DFT results

bare TiN(100), bis(ethylcyclopentadienyl)ruthenium adsorbed on a full inhibitor layer of thiophene (bound by thiophene → C4H3S* + ½ H2; 3.9 per nm²), less one molecule per cell,, 1.78 nm² cell by r²SCAN+rVV10 → shortest adsorbate–surface C–Ti distance (C of the adsorbate, Ti of the surface) 2.93 Å, height of the precursor Ru atom above the topmost heavy atom of the undisturbed layer 0.2 Å, adsorbate net charge from Bader analysis -0.02 e